surface of dried amorphous SiO2, with exposed Si atoms under strain and 1.4 free OH per square nanometre, Cl atom (in Cl3Hf; bonded to Hf; one of 3 alike) of reacted HfCl4 (split into Cl3Hf (on O) and Cl (on Si)), coverage 0.69 per nm²; r²SCAN+rVV10 (remark: one small patch, and a learned potential made the glass; the surface is metastable, as it has a lower form; other products may be lower); r(Cl-Hf) 2.31 Å; height z (z = 0 at the top heavy atom of the adsorbate-free surface) 2.4 Å
β-Si3N4(0001) surface with 6.0 NH2 and 6.0 NH groups per nm², Cl atom (in Cl2Hf; bonded to Hf; one of 2 alike) of the adsorbed product of the step N-H* + N-HfCl3* → (N)2HfCl2* + HCl (earlier: HfCl4 binds at N-H and loses Cl as HCl), coverage 0.67 per nm²; r²SCAN+rVV10 (remark: the product may have lower forms); r(Cl-Hf) 2.43 Å; height z (z = 0 at the top heavy atom of the adsorbate-free surface) 2.7 Å
hydroxylated m-HfO2(001) slab with 7.6 bridge-bonded OH per nm² of surface, Cl atom (in Cl3Hf; bonded to Hf, and to Hf of the surface; accepting an H bond from O) of the adsorbed product of the step O-H* + HfCl4 → O-HfCl3* + HCl, coverage 0.95 per nm²; r²SCAN+rVV10 (remark: the product may have lower forms); r(Cl-Hf) 2.42 Å; bond length between adsorbate Cl and surface Hf 2.87 Å; H-bond distance as acceptor, measured to the H on the donor O 2.38 Å; height z (z = 0 at the top heavy atom of the adsorbate-free surface) 1.4 Å
(2×2)-O/Ru(0001) (0.25 ML, hcp hollow), Cl atom (bonded to Hf, and to Ru of the surface; one of 2 alike) of intact adsorbed HfCp2Cl2, coverage 0.99 per nm²; r²SCAN+rVV10; r(Cl-Hf) 2.70 Å; bond length between adsorbate Cl and surface Ru 2.48 Å; height z (z = 0 at the top heavy atom of the adsorbate-free surface) 1.2 Å
OH-terminated Si(111) (one OH per surface Si atom), Cl atom (in Cl3Hf; bonded to Hf; one of 3 alike) of the adsorbed product of the step O-H* + HfCl4 → O-HfCl3* + HCl, coverage 0.87 per nm²; r²SCAN+rVV10 (remark: an idealized termination; the product may have lower forms); r(Cl-Hf) 2.33 Å; height z (z = 0 at the top heavy atom of the adsorbate-free surface) 2.6 Å
hydroxylated m-ZrO2(-111) slab with 4.5 bridge-bonded OH per nm² of surface, Cl atom (bonded to Hf, and to Zr of the surface; one of 2 alike) of intact adsorbed HfCl4, coverage 0.75 per nm²; r²SCAN+rVV10 (remark: a bond of the surface opens); r(Cl-Hf) 2.45 Å; bond length between adsorbate Cl and surface Zr 2.90 Å; height z (z = 0 at the top heavy atom of the adsorbate-free surface) 1.2 Å